crystal & space group & system & functional & remark & result & experiment \\
\hline
BNH5Br & Cmc21 & on the lattice of BNH5Cl & HLE17 & - & computed E$_g$^dir 6.789 eV & - \\
C20H8S2 & P21/c & - & r²SCAN+D3(BJ)-ATM & - & computed E$_g$^dir 2.062 eV & - \\
C$_{18}$H$_{16}$O$_4$S$_2$ & P2$_1$/c, no. 14 & at a pressure of 2 GPa & rVV10 & - & computed E$_g$^dir 2.514 eV & - \\
CH$_8$N$_4$O$_4$S & P$\bar{1}$, no. 2 & at a pressure of 2 GPa & HSE06+D3(BJ) & - & computed E$_g$^dir 7.027 eV & - \\
Ga$_2$CuPS$_2$ & I$\bar{4}$m2, no. 119 & uniaxial strain ε = +4.5% along [001] & HSE & - & computed E$_g$^dir 1.644 eV; direction-averaged hole mass m$_h$ (harmonic mean) 0.403 m0 & - \\
B$_8$P$_6$SbAs & Amm2, no. 38 & uniaxial strain ε = -2.4% along [001] & evGW0@PBEsol & - & computed E$_g$^dir 1.407 eV & - \\
CO2 & P42/mnm & at 1 GPa & evGW0@PBEsol & - & computed E$_g$^dir 11.44 eV & - \\
C & Fd$\bar{3}$m, no. 227 & - & HSE & - & computed E$_g$^dir 7.000 eV & smallest direct gap = 7.3 eV (diamond, Γ25'v to Γ15c) \\
orthorhombic Bi$_2$Se$_3$ & Pnma, no. 62 & ε$_{biax}$ = -0.75% in the (001) plane & M06-HF & - & computed E$_g$^dir 5.997 eV & unstrained Bi2Se3 (tetradymite, R-3m): band gap = 0.27 eV (298 K) \\
PdGeS & Pca2$_1$, no. 29 & - & mBJ & - & computed E$_g$^dir 0.762 eV & - \\
Ag$_3$AsSe$_3$ & R3c, no. 161 & biaxially strained by +1.5% in the (0001) plane, cell otherwise fixed & GGA-PBEsol & - & computed E$_g$^dir 0.875 eV & - \\
YSrF$_5$ & P4/mmm, no. 123 & cell parameters taken from SrLaF$_5$ & GW (G0W0@PBEsol) & - & computed E$_g$^dir 9.081 eV & - \\
Sr2CaO2I2 & C2/m & - & LDA & - & computed E$_g$^dir 3.012 eV & - \\
Ga$_5$InP$_3$As$_3$ & Pmm2, no. 25 & - & HSE & - & computed E$_g$^dir 1.723 eV & - \\
Mg$_3$N$_2$ & R$\bar{3}$c, no. 167 & - & HSE & - & computed E$_g$^dir 2.354 eV & Mg3N2 (anti-bixbyite, Ia-3): band gap = 2.8 eV \\
HgLi$_2$GeTe$_2$S$_2$ & C2, no. 5 & - & M06 & - & computed E$_g$^dir 2.745 eV & - \\
B$_6$NP$_4$As & P3m1, no. 156 & - & GFN1-xTB (tight binding) & doubtful: the gap is so narrow that the bands may be crossed or inverted & computed E$_g$^dir 0.022 eV & - \\
NbS$_3$-I & - & +4.5% shear deformation between [100] and [010] & GFN1-xTB (tight binding) & - & computed E$_g$^dir 0.498 eV & unstrained NbS3 (type II, P21/m): band gap = 0.38 eV (Peierls gap 2Δ of the charge-density-wave state) \\
Al$_5$InAs$_4$P$_2$ & P3m1, no. 156 & - & HSE & - & computed E$_g$^dir 2.451 eV & - \\
ordered In0.5Ga0.25Al0.25P & No. 160 & +0.8% biaxial strain in the (0001) plane & LDA & - & computed E$_g$^dir 0.735 eV & - \\
Al$_2$IrCoBe$_8$ & P$\bar{4}$m2, no. 115 & uniaxial strain ε = +1% along [100] & GGA-PBEsol & - & computed E$_g$^dir 0.613 eV & - \\
CdHgZn2S4 & I-42m & -1% uniaxial strain along [001] & HSE & - & computed E$_g$^dir 2.058 eV; E$_{strain}$ 0.374 meV atom⁻¹; uniaxial stress σ (positive in tension) -0.433 GPa & - \\
TiHfSi$_2$O$_8$ & P3, no. 143 & cell parameters taken from HfGeSi$_2$O$_8$ & GGA-PBEsol & - & computed E$_g$^dir 4.539 eV & - \\
InAl3P3As & P3m1 & - & GGA-PBEsol & - & computed E$_g$^dir 1.530 eV & - \\